DFT results

| Formula | Space group | Functional | Remark | Alloy formation enthalpy from the P-3m1 parent compounds MgBr2 and MgI2 [meV/atom] |
|---|---|---|---|---|
| monoclinic Mg4I5Br3 | Cm | LDA | doubtful: it includes the strain energy of another functional's geometry | 13.15 |